r2SCAN + transition-state theory with a kT/h prefactor predicts that the Si_3≡Si• defect near the interface of SiO2 on Si-strained Si0.75Ge0.25(001) (0.8 Å into the Si0.75Ge0.25 from interface 2, total charge 0, reaction: Si-F → bare Si + F in a nearby bond) (remark: one path at one site in one model; the bonds that change differ from those named; the products have a lower arrangement; a lower spin state wasn't relaxed; not checked against measurements) has a log10 of the reverse rate per second (at 125 °C) of 9.9 and a log10 of the reverse rate per second (at 400 °C) of 11.4.